DFT results

Calculations on a Mn interstitial (Mn_{i}) in arsenic triselenide (space group No. 12) with r²SCAN+rVV10 yield a QTAIM charge of the Mn atom with the defect in the +2 charge state of 1.16 e and a QTAIM charge of the Mn atom with the defect in the -1 charge state of 1.00 e.